Calculated properties

According to LAK on r2SCAN geometries, an O atom (bonded to 1 In and 3 Zn; 2.65 Å from the defect) at an O vacancy holding two H (charge +2; as one H on metal and a hydroxyl; the missing O was bonded to 3 In and 1 Zn; nearest metals In at 2.2 Å, In at 2.4 Å, Zn at 2.5 Å, In at 3.1 Å and In at 3.2 Å) in amorphous phase of In-Ga-Zn-O with 1:3:6 cation stoichiometry (remark: such values missed their lab check; a learned potential made the glass) has a C_Q (e²qQ/h) of ¹⁷O of -2.31 MHz.

At the r2SCAN level, an O atom (bonded to 2 In and 1 Ga; 2.71 Å from the defect) at an O vacancy holding one H (charge +1; as H on metal; the missing O was bonded to 2 Ga and 1 Zn; nearest metals Ga at 1.8 Å, Ga at 1.9 Å, Zn at 2.2 Å, Ga at 2.9 Å and Zn at 3.4 Å) in amorphous phase of In-Ga-Zn-O with 1:3:2 cation stoichiometry (remark: such values missed their lab check; a learned potential made the glass; the sign means little, as η is near 1) shows a C_Q (e²qQ/h) of ¹⁷O of 3.84 MHz and a η$_{Q}$ of 0.96.